Task: estimate the rev-vdW-DF2 result for atomic I adsorbed on Si-terminated IrSi(011) (axes b < a < c) precovered with 4.4 PF₃ per nm² (cell cross-section 1.57 nm^2).
Answer: smallest bond length between I of the adsorbate and Si of the surface 2.54 Å